DFT results

F on N's site with added H near the interface of Al2O3 on GaN(0001), 0.4 Å into the GaN from interface 1, the Ga face, (0001), of GaN against Al2O3 | HSE06 hybrid DFT (remark: one site in one model; this method missed its lab check) | isotropic part of the 69Ga hyperfine tensor at the atom with the largest spin, charge state +2: 2512.7 MHz
interstitial H near the interface of Al2SiO5 on GaN(0001), 3.9 Å into the GaN from interface 1, the Ga face, (0001), of GaN against Al2SiO5, bonded to 1 N at charge +1, bonded to 3 Ga at charge -1 | HSE06 hybrid DFT (remark: one site in one model; the H stays a proton, with its electrons on the stack's own atoms; this method missed its lab check) | isotropic part of the 69Ga hyperfine tensor at the atom with the largest spin, charge state 0: 2042.5 MHz
an In vacancy near the interface of pseudomorphic In0.5Ga0.5As on InP(001), 5.1 Å into the In0.5Ga0.5As from interface 1, at a site bonded to 4 As | HSE06 hybrid DFT (remark: one site in one model; the defect moves or rebonds away from this site; this method missed its lab check) | isotropic part of the 69Ga hyperfine tensor at the atom with the largest spin, charge state 0: 873.0 MHz